Computed values

r2SCAN+SOC gives Pd3Se2 (100) [Cmcm] (d_slab = 7.1 Å) a WF of 5.01 eV.
r2SCAN gives NbSi (001) [P2_13] (d_slab = 10.0 Å) a WF of 3.98 eV.
PBEsol predicts that the (001) surface of MnGa12 [Im-3] (7.5 Å film) has a WF of 4.16 eV.
HSE06 predicts that Ir2Mo (001) [I4_1/amd] (d_slab = 17.3 Å) has a WF of 5.15 eV.